| Formula | Space group | System | Functional | Remark | Volume [Å³ per atom] |
|---|---|---|---|---|---|
| Ru3HgC | Pm-3m | -3% uniaxial strain along [110] | rev-vdW-DF2 | doubtful | 14 |